{"compound": "reduced-density amorphous InGaZnO4 (ρ = 4.75 g cm⁻³)", "system": "O atom (bonded to 2 In and 2 Zn; 2.70 Å from the defect) at an O vacancy holding one H (charge +1; as H on metal; the missing O was bonded to 1 In and 3 Zn; nearest metals Zn at 1.9 Å, In at 1.9 Å, Zn at 2.0 Å, Zn at 3.1 Å and Zn at 3.2 Å)", "method": "LAK on r²SCAN geometries", "remark": "such values missed their lab check; a learned potential made the glass", "¹⁷O NMR quadrupolar coupling parameter C_Q [MHz]": -2.48}